Relaxed structures from a DFT study of As on Ga's site in GaAl7N8 (Cm)

They can include metastable forms and reference structures, such as a clean host or a free molecule. Learned potentials proposed many of the starting structures, and made any amorphous part.

A periodic cell (Al28AsGa3N32, charge -2), relaxed in r2SCAN with forces of up to 0.32 eV/Å left:
64
Lattice="-5.0094 -6.2314 -5.3961 5.0094 -6.2314 5.3961 -5.0098 -6.2314 5.3975" pbc="T T T"
Al -5.031 -7.734 -2.735
N -4.379 -9.344 -1.867
Al -7.534 -9.376 -1.8
Al -2.489 -9.367 -1.802
N -4.396 -6.241 -1.757
Al -2.513 -6.242 -1.786
Al -2.49 -3.118 -1.803
N -1.892 -9.393 0.013
N -6.953 -9.338 -0.019
Ga -5.025 -9.336 -0.049
Al -4.99 -6.243 0.016
N -1.949 -6.243 0.016
Ga -0.001 -6.238 -0.001
N -1.895 -3.094 0.012
As -0.213 -12.456 0.503
Al -7.391 -10.932 0.888
Al -2.608 -10.906 0.939
N -4.396 -7.795 0.869
Al -2.512 -7.812 0.913
N 0.626 -7.835 0.882
Al -2.514 -4.674 0.913
N 0.626 -4.64 0.882
N -4.496 -10.857 0.967
N 0.78 -10.775 0.977
N 0.764 -1.688 0.965
Al -5.025 -14.053 2.73
N -1.943 -14.053 2.72
N -6.902 -14.024 2.734
Al -0.021 -10.977 2.663
N -6.897 -10.922 2.736
Al -5.021 -10.895 2.729
N -1.944 -10.891 2.724
Al -4.971 -7.758 2.684
N -1.863 -7.848 2.676
Al 0.002 -7.829 2.657
Al 0.001 -4.652 2.655
N -1.865 -4.636 2.676
N -4.191 -6.245 3.229
N 0.628 -9.368 3.536
N 0.529 -6.24 3.453
N -4.424 -15.612 3.598
N -4.391 -12.474 3.555
Al -2.496 -12.473 3.592
N -4.425 -9.335 3.596
Al -2.527 -9.337 3.597
Al -2.432 -6.242 3.561
Al 2.444 -6.243 3.564
Al -4.978 -15.617 5.389
N -1.898 -12.472 5.398
N -1.951 -9.372 5.38
Ga -0.022 -9.381 5.352
Al -4.984 -9.324 5.385
N -1.789 -6.24 5.371
Al 0.24 -6.244 5.373
N 2.338 -6.247 5.382
Al -2.493 -14.033 6.293
Al -2.494 -10.912 6.295
N 0.611 -10.923 6.266
Al -2.39 -7.777 6.282
Al 2.396 -7.816 6.334
N 0.51 -7.862 6.365
N -1.889 -14.022 8.088
Al 0.038 -10.96 8.083
N -1.889 -10.926 8.09

A periodic cell (Al28AsGa3N32, charge -3, atomic moments summing to 0.6 μB), relaxed in r2SCAN with forces of up to 0.13 eV/Å left:
64
Lattice="-5.0094 -6.2314 -5.3961 5.0094 -6.2314 5.3961 -5.0098 -6.2314 5.3975" pbc="T T T"
Al -4.989 -7.776 -2.714
Al -7.521 -9.361 -1.807
N -4.366 -9.355 -1.825
Al -2.477 -9.353 -1.801
N -4.41 -6.228 -1.788
Al -2.508 -6.237 -1.799
Al -2.515 -3.136 -1.818
N -6.779 -12.452 -0.001
N -1.892 -9.357 0.004
N -6.926 -9.324 -0.04
Ga -5.014 -9.318 -0.006
N -1.968 -6.255 0.008
Al -5.009 -6.238 0.012
Ga -0.013 -6.198 -0.015
N -1.971 -3.201 -0.008
Al -0.035 -3.015 -0.023
As -0.359 -0.485 0.157
Al -7.448 -10.9 0.903
Al -2.554 -10.889 0.903
N -4.406 -7.759 0.923
Al -2.52 -7.808 0.918
N 0.606 -7.766 0.864
Al -2.537 -4.706 0.916
N 0.603 -4.612 0.864
N -4.458 -10.836 0.984
N 0.825 -10.571 1.067
N 0.874 -1.8 1.071
Al 0.032 -10.908 2.634
Al -0.003 -7.816 2.642
Al -0.003 -4.636 2.641
Al -4.98 -14.029 2.733
N -1.907 -14.045 2.716
N -6.872 -10.929 2.743
Al -5.004 -10.883 2.731
N -1.891 -10.91 2.685
N -1.877 -7.829 2.683
N -1.874 -4.639 2.677
N -6.851 -14.016 2.754
Al -5.005 -7.744 2.781
N -4.212 -6.2 3.332
N 0.503 -6.225 3.437
Al 2.405 -6.235 3.512
N -4.41 -15.589 3.603
N -4.361 -12.453 3.552
Al -2.47 -12.468 3.58
Al -2.497 -9.353 3.589
N -4.388 -9.346 3.599
N 0.613 -9.329 3.575
Al -2.414 -6.227 3.602
N 2.329 -6.184 5.32
Al -4.968 -15.597 5.416
N -1.907 -12.459 5.392
N -1.909 -9.364 5.369
Ga 0.015 -9.362 5.385
Al 0.27 -6.214 5.374
Al -2.519 -14.039 6.273
Al -2.515 -10.884 6.274
N 0.592 -10.941 6.298
Al -2.343 -7.773 6.306
Al 2.502 -7.804 6.263
N 0.571 -7.832 6.372
N -1.923 -14.028 8.065
N -1.896 -10.91 8.073
Al 0.027 -10.927 8.102
